[r2SCAN+rVV10] the (100) surface of rutile (P42/mnm) GeO2, bare, lowest termination found (remark: not checked against measurements): surface free energy = 1.48 J/m^2
[r2SCAN+rVV10] (100) surface of body-centred tetragonal (P42/mnm) GaN, Δμ_H2O = -1.5 eV relative to a free H2O molecule at 0 K, lowest-energy termination found (remark: this method missed its lab check): surface free energy = 0.95 J/m^2